[DD-PBE0 on HSE06 geometries] anatase TiO2 (I41/amd), Fe on Ti's site, charge -2, spin 2, about D2d symmetry, nucleus: Ti with 6 O at 1.87 to 2.02 Å, 3.02 Å from the atom with the most spin, mean of 4 alike: ∫(ρ↑ − ρ↓) dV over the atom's Voronoi cell = -0.004 electrons
[r²SCAN on HSE06 geometries] 4H-SiC (P63mc, no. 186), pair made of interstitial oxygen and an oxygen substitutional on carbon, 4H polytype, charge +1, spin 1/2, on the hexagonal site of C, about Cs symmetry, nucleus: Si with 4 C at 1.86 to 1.89 Å, 2.97 Å from the atom with the most spin, mean of 2 alike (remark: this charge is never the stable one): ∫(ρ↑ − ρ↓) dV over the atom's Voronoi cell = 0.016 electrons